First-principles data

Task: estimate the hybrid DFT (HSE06) result for tetragonal Se₄SnZn₂ (I-4, tetragonal) (at 6 GPa).
Answer: calculated minimum direct band gap 1.871 eV

Q: What does hybrid DFT (HSE06) give for Cd3ZnSTe3 (P3m1)?
A: The calculated minimum direct band gap is 1.156 eV.

Q: What does hybrid DFT (HSE06) give for tetragonal LiO₄PZn (I-4, tetragonal)?
A: The calculated minimum direct band gap is 7.058 eV and the hole eff. mass (directional harmonic avg.) is 2.708 m_e.

Task: estimate the HSE12s result for trigonal Al₂Ca₂Se₅ (P-3m1, trigonal).
Answer: calculated minimum direct band gap 1.762 eV